Q: What does DD-RSH-CAM give for an interstitial platinum atom in cassiterite (tin dioxide) (remark: a lower state may be missing; spin-orbit coupling matters here, and is left out; less sure for a partly filled d or f shell; a charge may not be stable; the host's gap may be too wide; this method missed its lab check)?
A: The transition level above valence band (+4/+3) is 2.41 eV, the transition level below conduction band (+4/+3) is 1.73 eV, the transition level above valence band (+3/+2) is 2.54 eV and the transition level below conduction band (+3/+2) is 1.60 eV.